Crystal	Space group	Theory	Result
Cu2 Dy1 Er1 O2 Se2	P4mm	r2SCAN	electron density of states mass 0.26 m_e; effective density of conduction states at 300 K 3.4e+18 per cm³; distance to the next conduction band 0.60 eV; hole mass 0.82 m_e; hole density of states mass 2.5 m_e; effective density of valence states at 300 K 1e+20 per cm³
Bi1 Cs2 Na1	Cmcm	r2SCAN+rVV10	mean Bader basin volume (Cs) 47.4 Å³; mean Bader basin volume (Na) 17.6 Å³; mean Bader basin volume (Bi) 83.8 Å³